delta-SrSiO₃, (011) surface, outermost layer O, subsurface Sr | DFT (r2SCAN) | computed Eg(surface) 4.36 eV
PNF2 (Cmc21), (100) surface, ending in F over PN | r2SCAN+rVV10 | computed Eg(surface) 6.54 eV
SrTeO3 (P21/c), (100) surface, ending in O over Te | DFT (r2SCAN) | computed Eg(surface) 4.13 eV
C12H12HoNaO12 (C2221), (001) surface, ending in O over O and O | r2SCAN+rVV10 (remark: 4f levels left out) | computed Eg(surface) 2.93 eV
MnNbF6 (P-1), (110) surface, ending in F over 2 F | r2SCAN+U | computed Eg(surface) 0.61 eV
orthorhombic BaF₂, (100) surface, outermost layer F, subsurface F and 2 Ba | DFT (r2SCAN) | computed Eg(surface) 6.62 eV
K₃H₅P₄O₁₄ (C2/c), (100) surface, outermost layer half a layer of H, subsurface O | DFT (r2SCAN) | computed Eg(surface) 5.79 eV
ZnP₂ (Pna2₁), (100) surface, outermost layer Zn, subsurface P | DFT (r2SCAN) | computed Eg(surface) 1.66 eV